DFT results

compound; space group; functional; RI at 589 nm (along a); index of refraction along b at a wavelength of 589 nm; refractive index at 589 nm for light polarized along c
orthorhombic MgCuH3; Ama2, no. 40; r²SCAN shifted to the HSE06 gap; 2.48; 2.41; 2.26